Compound; Symmetry; System; Functional; Remark; Result
SnGeSi6; Pm; -; PET-MAD-S 1.6 (machine-learned potential); -; volume 22.1 Å3/atom
alpha-Bi2SeO5; -; +1.6% biaxial strain in the (100) plane; HSE06+D3(BJ); -; calculated band gap Eg 4.00 eV
NaScTe2; R-3m; -; PET-OMat-S (machine-learned potential); -; volume 29.4 Å3/atom
LuCaS2; #194; -; MS2; doubtful: it includes the strain energy of another functional's geometry; heat of formation -2.08 eV atom⁻¹
ordered Sc0.6Al0.4N; #166; +3% biaxial strain in the (0001) plane, other dimensions held; hybrid DFT (HSE06); without LO-TO splitting; maximum zone-center phonon frequency (no LO-TO splitting) 728 cm⁻¹
CuCdAlSe3; Cm; -; PET-MAD-S 1.6 (machine-learned potential); -; heat of formation -0.74 eV atom⁻¹
Ti6C; #65; on the lattice of Ti6O; WC; -; calculated band gap Eg 0.00 eV
NbTa2N3; #190; -; hybrid DFT (HSE06); -; near-Fermi-level density of states (DOS, window half-width ≈ 0.4 eV) 0.082 states/eV per atom
ordered ZnS0.8Se0.2; #8; -; DFT (PBEsol); -; volume 19.8 Å3/atom
Rb2Cs2OBr2; #139; -; DFT (PBEsol); -; "modulus of rigidity (Hill average) 5.69 GPa; Hill Young's modulus EH 14.96 GPa; C11 30.70 GPa; C12 5.45 GPa; C13 5.92 GPa; C33 24.56 GPa"
BaBiSbO6; P312; -; MACE-MPA-0 (machine-learned potential); without LO-TO splitting; maximum zone-center phonon frequency (no LO-TO splitting) 590 cm⁻¹
Au4ZrMg3; #229; on the lattice of Mg3ZrIr4; MS-PBEl; -; near-Fermi-level density of states (DOS, window half-width ≈ 0.2 eV) 0.475 states/eV per atom